DFT results

Sn₃SiS₄Te₄ in P1 | LDA | SiSTe–SnSTe mixing energy (P21/c endmembers as reference) -1.451 meV per atom